Calculated properties

crystal, case, theory, remark, isotropic ⁷⁷Se hyperfine coupling a [MHz], axial ⁷⁷Se hyperfine coupling b (A∥ = a + 2b) [MHz]
GaAs, "N dopant on an As site complexed with a Se dopant on an As site (N_As–Se_As), charge 0, spin 1/2, about Cs symmetry, nucleus: Se with 4 Ga at 2.53 to 2.70 Å, part of the defect, 2.7 Å from the atom with the most spin", DD-PBE0 on HSE06 geometries, "this charge is never the stable one; the cell is far too small for this state; rough, as it's sensitive to the k-mesh; the isotropic part lacks core polarization", 38.6, 5.49